Computed values

monoclinic Hg4CdMg3Se8 (C2)
functional: r2SCAN
remark: doubtful: it includes the strain energy of another functional's geometry
energy relative to the composition-weighted average of MgHgSe2 and CdHgSe2 in their C2/c forms: 1.535 meV per atom

triclinic Hg2CdMgSe4 (P-1)
functional: HSE06
remark: doubtful: it includes the strain energy of another functional's geometry
energy relative to the composition-weighted average of MgHgSe2 and CdHgSe2 in their C2/c forms: -0.287 meV per atom